DFT results

At the DD-PBE0 on HSE06 geometries level, Cᵢ in 3C-SiC (3C polytype, charge +1, spin 1/2, about D2 symmetry, nucleus: Si with 4 C at 1.87 to 1.90 Å, 3.08 Å from the atom with the most spin, mean of 4 alike) shows a net spin on the atom (in its Voronoi cell) of 0.001 electrons.

At the r²SCAN on HSE06 geometries level, Cu on Si's site in diamond cubic Si (Fd-3m) (charge +1, spin 1, about C3v symmetry, nucleus: Si with 4 Si at 2.35 to 2.38 Å, 5.87 Å from the atom with the most spin, mean of 3 alike) (remark: the ground state is unsure) shows a net spin on the atom (in its Voronoi cell) of 0.023 electrons.

According to DD-PBE0 on HSE06 geometries, the (P(Si) + B(Si)) complex in alpha-quartz SiO₂ (charge +1, spin 1/2, about C1 symmetry, nucleus: P with 4 O at 1.51 to 1.54 Å, part of the defect, 3.87 Å from the atom with the most spin) has a net spin on the atom (in its Voronoi cell) of 0.000 electrons.

At the DD-PBE0 on HSE06 geometries level, Li on Hf's site in monoclinic HfO2 (P21/c) (charge -2, spin 1/2, about C1 symmetry, nucleus: Hf with 7 O at 2.03 to 2.22 Å, 2.14 Å from the atom with the most spin) (remark: this charge is never the stable one) shows a net spin on the atom (in its Voronoi cell) of -0.012 electrons.

According to DD-PBE0 on HSE06 geometries, the (V(N) + C(Si)) complex in beta-Si₃N₄ (charge -2, spin 1/2, on the N site with 3 Si at a mean 1.74 Å, about C1 symmetry, nucleus: Si with 4 N at 1.73 to 1.76 Å, 2.9 Å from the atom with the most spin) has a net spin on the atom (in its Voronoi cell) of 0.016 electrons.